Simulation summary

Calculations on K2AcLaSe4 in P2/m with PBEsol (remark: without LO-TO splitting) yield a highest zone-center phonon of 159 cm⁻¹. Calculations on HfTe$_{2}$ (hafnium(IV) telluride) in No. 186 (+2% (0001) biaxial strain) with MS0 yield a density of states within about 0.2 eV of the Fermi level of 0.190 states/eV per atom. With rVV10, we obtain for AuAlSe$_{2}$ in No. 49 (remark: doubtful) a hole mass (harmonic mean over directions) of 0.343 m_e. Calculations on CrCuTe4 in P2/m with r2SCAN yield a mean distance from the Cu site to its 4 nearest neighbours of 2.565 Å. With r2SCAN+rVV10, we obtain for TiSiO$_{4}$ (titanium orthosilicate) in No. 186 an electron effective mass of 2.96 electron masses. Calculations on Sn$_{3}$Se$_{4}$Te$_{2}$ in No. 164 with HSE06+D3(BJ) yield a volume of 26.3 Å³ per atom. With PBEsol+DMFT, we obtain for Mn2N in P63/mmc (+1.2% biaxial strain in the (0001) plane) a largest lasting moment of a d shell in the paramagnet of 0.418 μB, a largest instantaneous moment of a d shell of 2.057 μB and a mass enhancement of the quasiparticles of 1.547. With PET-MAD-S 1.6 (machine-learned potential), we obtain for SnHg$_{6}$S$_{3}$Te$_{4}$ in No. 8 a shear modulus (Hill average) of 8.87 GPa, a Young's modulus (Hill average) of 22.82 GPa, a Poisson's ratio (Hill average) of 0.286, a longitudinal speed of sound in a polycrystal of 2.002 km/s, a transverse speed of sound in a polycrystal of 1.095 km/s and an elastic Debye temperature of 115.8 K. With LDA, we obtain for Pb2SbBr in R-3m (remark: doubtful: it includes the strain energy of another functional's geometry) a formation energy of -0.41 eV per atom. With rSCAN, we obtain for TiZn2Si in P4/mmm (+1% biaxial strain in the (001) plane) a volume of 14.2 Å³ per atom. Calculations on InGa$_{4}$As$_{2}$Sb$_{3}$ in No. 44 (+2% biaxial strain in (001), no Poisson relaxation) with MACE-MPA-0+D3(BJ) (machine-learned potential) (remark: without LO-TO splitting) yield a highest zone-center phonon of 224 cm⁻¹. With HSE06, we obtain for K$_{2}$SCl$_{6}$ in No. 225 a formation energy of -0.96 eV per atom. With PBEsol, we obtain for SiGeO$_{4}$ in No. 9 (-0.8% (001) biaxial strain) a static dielectric constant of 4.6. Calculations on K$_{2}$AcAlSe$_{4}$ in No. 10 with PBEsol yield an electron effective mass of 0.18 electron masses. Calculations on Sr$_{3}$VBiO$_{8}$ in No. 160 with r2SCAN yield a density of 5.349 g/cm³, a mean distance to the nearest neighbour of 1.983 Å, a lattice constant a of 5.884 Å, a lattice constant c of 20.21 Å and a mean distance from the Bi site to its 4 nearest neighbours of 1.965 Å. Calculations on BaZn$_{2}$GaGe in No. 119 with HSE06 yield a density of states within about 0.2 eV of the Fermi level of 0.382 states/eV per atom. Calculations on Mg$_{3}$Hg$_{3}$S$_{4}$Te$_{2}$ in No. 156 with HISS yield an electron effective mass of 0.15 electron masses. Calculations on BaCaMg in No. 107 with r2SCAN yield a density of states within about 0.2 eV of the Fermi level of 1.045 states/eV per atom and a mean Fermi velocity of 3.404 10⁵ m/s. Calculations on CaGeIn$_{4}$O$_{8}$ in No. 160 with PBEsol (remark: without LO-TO splitting) yield a highest zone-center phonon of 640 cm⁻¹. With HSE06, we obtain for Sn$_{3}$Ge$_{4}$C in No. 156 (at 6 GPa) a volume of 22.2 Å³ per atom. Calculations on CdHgZn$_{5}$Te$_{7}$ in No. 160 with MACE-MPA-0+D3(BJ) (machine-learned potential) yield a formation energy of -0.32 eV per atom. With HSE06, we obtain for NaCuS in No. 216 a calculated smallest direct gap of 1.583 eV. With r2SCAN+rVV10, we obtain for Nb2Te in P4/nmm a density of states within about 0.2 eV of the Fermi level of 0.680 states/eV per atom. With PET-OMat-S (machine-learned potential), we obtain for CsCdCuSe$_{2}$ in No. 67 a volume of 31.3 Å³ per atom.